{"formula": "BaZnO2", "sg": "P3121", "case": "-2.4% uniaxial strain along [0001]", "xc": "DFT-r2SCAN", "energy relative to the unstrained structure [meV atom⁻¹]": 2.808, "σ (uniaxial, tension positive) [GPa]": -2.228}
{"formula": "ZnAl₂O₄ spinel", "case": "uniaxially strained by -1.5% along [111]", "xc": "mBEEF", "energy relative to the unstrained structure [meV atom⁻¹]": 2.522, "σ (uniaxial, tension positive) [GPa]": -5.414}
{"formula": "CdN6", "sg": "C2", "case": "-1.2% uniaxial strain along [100]", "xc": "SevenNet-l3i5+D3(BJ) (machine-learned potential)", "energy relative to the unstrained structure [meV atom⁻¹]": 0.234, "σ (uniaxial, tension positive) [GPa]": -0.450}
{"formula": "montroydite (HgO)", "sg": "Pnma, #62", "case": "shear strain of +2.25% between the [100] and [001] directions", "xc": "HSE06+D3", "energy relative to the unstrained structure [meV atom⁻¹]": 0.205, "σ_shear [GPa]": 0.174}
{"formula": "LaNiO₂", "sg": "P4/mmm, #123", "case": "(100)-plane biaxial strain: -1%", "xc": "DFT-r2SCAN", "remark": "doubtful", "energy relative to the unstrained structure [meV atom⁻¹]": 2.516, "direction-averaged in-plane stress σip (positive for tension) [GPa]": -3.149}
{"formula": "In₃AlSe₆", "sg": "R3, #146", "case": "(0001)-plane biaxial strain: +1.5%", "xc": "DFT-r2SCAN", "energy relative to the unstrained structure [meV atom⁻¹]": 4.633, "direction-averaged in-plane stress σip (positive for tension) [GPa]": 1.974}
{"formula": "MgSc₂GeO₆", "sg": "P3̄m1, #164", "case": "(0001)-plane biaxial strain: -1.6%", "xc": "SevenNet-l3i5 (machine-learned potential)", "energy relative to the unstrained structure [meV atom⁻¹]": 4.668, "direction-averaged in-plane stress σip (positive for tension) [GPa]": -3.736}
{"formula": "NiAuIn", "sg": "Imma", "case": "+2% uniaxial strain along [010]", "xc": "MACE-MPA-0 (machine-learned potential)", "energy relative to the unstrained structure [meV atom⁻¹]": 1.400, "σ (uniaxial, tension positive) [GPa]": 1.191}
{"formula": "Ca₂Mg₂Au₄AlGa", "sg": "C222, #21", "case": "(010)-plane biaxial strain: -3%", "xc": "DFT-PBEsol", "energy relative to the unstrained structure [meV atom⁻¹]": 10.60, "direction-averaged in-plane stress σip (positive for tension) [GPa]": -2.839}
{"formula": "Ba₂ZnH₆", "sg": "P3̄m1, #164", "case": "(0001)-plane biaxial strain: +1.2%", "xc": "PET-MAD-S 1.6+D3(BJ) (machine-learned potential)", "energy relative to the unstrained structure [meV atom⁻¹]": 1.403, "direction-averaged in-plane stress σip (positive for tension) [GPa]": 1.364}
{"formula": "NaBO₂", "sg": "Cmc2₁, #36", "case": "+3% uniaxial deformation along [010], cell otherwise fixed", "xc": "DFT (LDA)", "remark": "doubtful: it relaxed to a cell whose proportions differ from the given one's by over 8%", "energy relative to the unstrained structure [meV atom⁻¹]": 5.268, "σ (uniaxial, tension positive) [GPa]": 4.592}
{"formula": "InGaS₃", "sg": "Cmc2₁, #36", "case": "-3% uniaxial deformation along [100], cell otherwise fixed", "xc": "r²SCAN+D3(BJ)", "energy relative to the unstrained structure [meV atom⁻¹]": 7.884, "σ (uniaxial, tension positive) [GPa]": -3.909}
{"formula": "Al₂AsSb", "sg": "R3m, #160", "case": "+3% uniaxial deformation along [0001], cell otherwise fixed", "xc": "DFT-r2SCAN", "energy relative to the unstrained structure [meV atom⁻¹]": 9.250, "σ (uniaxial, tension positive) [GPa]": 3.710}
{"formula": "Al3PSb2", "sg": "I-4m2", "case": "-4.5% biaxial strain in the (001) plane, other dimensions held", "xc": "DFT-PBEsol", "energy relative to the unstrained structure [meV atom⁻¹]": 51.44, "direction-averaged in-plane stress σip (positive for tension) [GPa]": -7.755}
{"formula": "CaMgTe₂", "sg": "R3̄m, #166", "case": "(0001)-plane biaxial strain: -2.4%", "xc": "DFT-PBEsol", "energy relative to the unstrained structure [meV atom⁻¹]": 8.919, "direction-averaged in-plane stress σip (positive for tension) [GPa]": -2.161}
{"formula": "AgTlSe₂", "sg": "R3̄m, #166", "case": "(112̄0)-plane biaxial strain: +2.4%", "xc": "PET-MAD-S 1.6 (machine-learned potential)", "energy relative to the unstrained structure [meV atom⁻¹]": 6.675, "direction-averaged in-plane stress σip (positive for tension) [GPa]": 1.863}